Task: estimate the DFT-r2SCAN result for NiPd₂O₃ (Pnma).
Answer: calculated VBM–CBM gap 1.19 eV

Q: What does DFT-r2SCAN give for Ca₃TeSe₂ (C2/m)?
A: The calculated VBM–CBM gap is 2.07 eV.

Q: What does DFT-HSE06 give for (C₆H₁₆O₃N₂)Cl₂·H₂O (P1)?
A: The calculated VBM–CBM gap is 6.51 eV.

Task: estimate the DFT-r2SCAN result for zinc orthosilicate (Pnma).
Answer: calculated VBM–CBM gap 3.43 eV
As measured, Zn2SiO4 (willemite, R-3) has a band gap of 5.4 eV.

Task: estimate the r2SCAN+rVV10 result for ZrSe4 (C2/c).
Answer: calculated VBM–CBM gap 0.58 eV

Task: estimate the r2SCAN+U result for Y₈Ti₅Tc₃O₂₈ (R3̄m).
Answer: calculated VBM–CBM gap 1.65 eV

Q: What does DFT-HSE06 give for Y₄Zr₄O₅N₄I₆ (P4̄m2)?
A: The calculated VBM–CBM gap is 2.20 eV.

Task: estimate the DFT-r2SCAN result for V₃Mn₄Ga (Im3̄m).
Answer: calculated VBM–CBM gap 0.00 eV

Task: estimate the DFT-r2SCAN result for LaMoN₃ (Pna2₁).
Answer: calculated VBM–CBM gap 1.69 eV

Task: estimate the DFT-r2SCAN result for Sr₂YPSe₆ (P1̄).
Answer: calculated VBM–CBM gap 1.28 eV

Task: estimate the r2SCAN+U+rVV10 result for titanium oxynitrate (P2₁/m).
Answer: calculated VBM–CBM gap 3.03 eV

Task: estimate the DFT-HSE06 result for Li₃MoO₄(OH) (P1̄).
Answer: calculated VBM–CBM gap 4.52 eV